Calculated properties

According to r2SCAN+rVV10, a free-standing (112) film of 8 cation layers cut from tetragonal (P42/nmc) Hf0.5Zr0.5O2 (indexed on a 3.6 × 3.6 × 5.2 Å cell, Hf and Zr in alternate planes, with 1 × (O replaced by NH) on each face per 37 Å² cell) (remark: not checked against measurements; it may have no barrier to the lower form; only metastable) has a mean cation Bader charge in cation layer 1 (counted from the surface, mean of both faces) of 2.57 e, a mean cation Bader charge in cation layer 2 (counted from the surface, mean of both faces) of 2.62 e, a mean cation Bader charge in cation layer 3 (counted from the surface, mean of both faces) of 2.67 e and a mean cation Bader charge in cation layer 4 (counted from the surface, mean of both faces) of 2.68 e.